Within DFT (PBE), hexagonal Au-Ag-In compound AuAgIn [P6_3/mmc] is found to have a mean density of states in a window of roughly ±0.2 eV centred on EF of 0.224 states/eV per atom.